Relaxed structures from a DFT study of an ordered monolayer of the aminosilane C10H17NSi (O-H* + R-SiMe2(NMe2) → O-SiMe2R* + HNMe2, R = phenyl) on hydroxylated monoclinic HfO2(-111), with 2.3 terminal OH and 2.3 bridging OH per nm²; 2.29 molecules per nm², 1 per cell

They can include metastable forms, forms that only their symmetry keeps from distorting, and reference structures, such as a clean host or a free molecule. Many lattices were held, and may come from another functional. Learned potentials proposed many of the starting structures, and made any amorphous part.

A slab (8 C, 14 H, 12 Hf, 26 O and 1 Si atoms), relaxed in rev-vdW-DF2 with the first 15 atoms held:
61
Lattice="6.2653 3.6776 0 -5.6051 3.6776 0 0 0 36" pbc="T T F"
H 0.147 4.444 1
O 0.931 4.414 1.553
H 1.708 5.996 1.786
O -4.044 3.063 2.193
O 4.985 4.115 2.716
O -1.425 4.201 2.89
O 1.743 1.993 3.307
Hf -2.37 2.307 3.262
Hf 3.756 2.563 3.466
Hf 0.655 3.842 3.483
O 2.648 4.372 3.526
Hf 0.508 0.409 3.786
O 0.212 5.793 4.186
O -0.556 2.245 4.377
O -3.368 3.201 4.727
O 3.698 2.77 5.439
O 1.009 3.827 5.79
O 0.206 0.297 5.944
Hf -0.116 5.656 6.302
Hf -0.267 2.278 6.552
O -1.381 4.089 6.623
O -2.245 1.681 6.681
Hf -3.36 3.49 6.755
Hf 2.754 3.794 6.999
O 1.773 1.793 7.359
O 1.632 5.625 7.513
O 4.543 3.009 7.854
O -0.272 2.529 8.588
O -3.071 3.528 8.931
O 2.412 3.643 9.11
Hf 1.472 1.674 9.515
O -0.023 5.053 9.712
Hf 4.489 3.201 9.826
Hf 1.985 5.599 9.817
O -5.363 3.765 10.012
Hf -1.264 3.46 10.051
O -2.196 1.554 10.368
O -2.346 5.33 10.603
O 0.416 2.702 11.132
H 0.937 3.427 11.573
O 1.702 5.168 11.757
H -0.367 0.516 12.616
H -3.01 4.043 12.83
H 4.817 2.844 13.111
Si 1.644 5.879 13.247
C 0.167 7.036 13.327
H -2.149 2.558 13.358
C -3.045 3.181 13.523
H 5.688 3.8 14.334
H -0.7 4.435 14.415
H -2.998 3.595 14.544
C 1.466 4.5 14.515
C 0.2 3.982 14.841
H 3.59 4.267 14.867
C 2.591 3.887 15.095
C 0.062 2.889 15.7
H -0.934 2.505 15.94
C 2.463 2.792 15.953
C 1.195 2.289 16.255
H 3.355 2.33 16.387
H 1.09 1.433 16.926

A slab (8 C, 14 H, 12 Hf, 26 O and 1 Si atoms), relaxed in rev-vdW-DF2 with the first 15 atoms held:
61
Lattice="6.2653 3.6776 0 -5.6051 3.6776 0 0 0 36" pbc="T T F"
H 0.147 4.444 1
O 0.931 4.414 1.553
H 1.708 5.996 1.786
O -4.044 3.063 2.193
O 4.985 4.115 2.716
O -1.425 4.201 2.89
O 1.743 1.993 3.307
Hf -2.37 2.307 3.262
Hf 3.756 2.563 3.466
Hf 0.655 3.842 3.483
O 2.648 4.372 3.526
Hf 0.508 0.409 3.786
O 0.212 5.793 4.186
O -0.556 2.245 4.377
O -3.368 3.201 4.727
O 3.699 2.771 5.44
O 1.009 3.829 5.79
O 0.206 0.296 5.945
Hf -0.116 5.657 6.301
Hf -0.268 2.279 6.549
O -1.383 4.091 6.622
O -2.246 1.681 6.683
Hf -3.362 3.491 6.757
Hf 2.754 3.792 7.002
O 1.771 1.795 7.358
O 1.629 5.623 7.52
O 4.549 3.005 7.862
O -0.27 2.541 8.58
O -3.084 3.532 8.928
O 2.414 3.647 9.108
Hf 1.463 1.678 9.519
O -0.012 5.064 9.746
Hf 4.49 3.206 9.833
Hf 1.985 5.6 9.824
Hf -1.269 3.47 10.041
O -5.36 3.764 10.053
O -2.188 1.571 10.346
O -2.351 5.332 10.587
O 0.405 2.713 11.125
H 0.927 3.48 11.51
O 1.787 5.009 11.751
H 4.91 4.253 12.664
H 3.731 2.899 12.848
H -2.095 3.367 12.837
H -3.775 3.94 13.068
C 4.042 3.885 13.241
Si 2.617 5.118 13.185
C -3.027 3.204 13.41
H 1.286 2.577 13.942
H 4.381 3.712 14.277
H -2.769 3.434 14.457
C 1.389 4.665 14.54
C 0.915 3.341 14.634
C 0.876 5.607 15.448
H 1.224 6.645 15.407
H -0.391 1.944 15.64
C -0.033 2.977 15.591
C -0.073 5.249 16.409
C -0.531 3.933 16.481
H -0.461 6.001 17.101
H -1.276 3.652 17.229

A slab (8 C, 14 H, 12 Hf, 26 O and 1 Si atoms), relaxed in rev-vdW-DF2 with the first 15 atoms held:
61
Lattice="6.2653 3.6776 0 -5.6051 3.6776 0 0 0 36" pbc="T T F"
H 0.147 4.444 1
O 0.931 4.414 1.553
H 1.708 5.996 1.786
O -4.044 3.063 2.193
O 4.985 4.115 2.716
O -1.425 4.201 2.89
O 1.743 1.993 3.307
Hf -2.37 2.307 3.262
Hf 3.756 2.563 3.466
Hf 0.655 3.842 3.483
O 2.648 4.372 3.526
Hf 0.508 0.409 3.786
O 0.212 5.793 4.186
O -0.556 2.245 4.377
O -3.368 3.201 4.727
O 3.709 2.801 5.437
O 1.02 3.835 5.788
O 0.205 0.301 5.951
Hf -0.113 5.658 6.295
Hf -0.264 2.292 6.549
O -1.391 4.089 6.554
O -2.23 1.677 6.728
Hf -3.359 3.492 6.753
Hf 2.755 3.797 7.012
O 1.777 1.803 7.345
O 1.628 5.629 7.521
O 4.512 2.92 7.875
O -0.217 2.683 8.571
O -3.015 3.555 8.911
O 2.427 3.681 9.139
Hf 1.503 1.701 9.481
O 0.234 0.139 9.797
Hf 4.509 3.22 9.834
Hf 2.033 5.668 9.832
O 0.046 5.089 9.959
Hf -1.244 3.484 10.066
O -2.135 1.56 10.314
O -2.353 5.329 10.597
O 0.404 2.597 11.148
H 0.939 3.148 11.753
O 1.995 5.797 11.81
H -0.91 0.613 12.498
H 4.498 2.689 12.485
C 5.233 3.325 13.019
Si 1.24 6.059 13.242
H -0.025 3.911 13.567
H 1.723 3.707 13.906
H 4.769 3.527 14
C 0.863 4.389 14.016
H 0.637 1.498 14.446
C -3.883 3.299 14.425
H 3.704 5.275 14.661
C 1.49 0.941 14.847
C -2.772 2.626 14.969
H 0.653 4.49 15.093
C 2.329 1.562 15.778
C -1.933 3.236 15.901
H 2.129 2.589 16.095
H -1.08 2.688 16.31
C -2.186 4.549 16.309
H -1.535 5.032 17.042
